formula	space group	theory	result
Mg4Ag4Zn3	I4/mmm	r²SCAN	unscreened intraband plasma energy 7.27 eV; minimum unscreened plasma energy over polarizations 6.56 eV; energy of the lowest plasmon mode 9.63 eV; plasmonic quality factor −ε_1/ε_2 at 633 nm 0.83; percentage of solar radiation absorbed by an opaque slab 20 %; visible light transmittance of a 10 nm film 20 %
W6MoCr	Cmmm	r²SCAN	interband ε_2 averaged over 800–2500 nm 51